DFT results

According to DFT (r2SCAN), cubic Zr4IrAu intermetallic (space group F-43m) has a net spin moment of 0.1 μB/atom.
According to DFT (r2SCAN), La2ScSi2 (space group Immm) has a net spin moment of 0.0 μB/atom.
At the DFT (r2SCAN) level, hexagonal Al1 C2 S1 V4 (space group P-6m2) shows a net spin moment of 0.0 μB/atom.
At the r2SCAN+rVV10 level, monoclinic sodium protactinium hafnium selenide (Na2Pa2HfSe6) (space group C2/m) shows a net spin moment of 0.0 μB/atom.
According to DFT (r2SCAN), orthorhombic rubidium plutonium oxide (RbPu2O7) (space group Imma) has a net spin moment of 0.3 μB/atom.
At the DFT (r2SCAN) level, cubic V6CoNi intermetallic (space group Pm-3) shows a net spin moment of 0.0 μB/atom.
At the DFT (r2SCAN) level, Sc5Mg4Ti (space group P4/mmm) shows a net spin moment of 0.0 μB/atom.
According to DFT (r2SCAN), tetragonal ScMg2Zn3 intermetallic (space group P4/mmm) has a net spin moment of 0.1 μB/atom.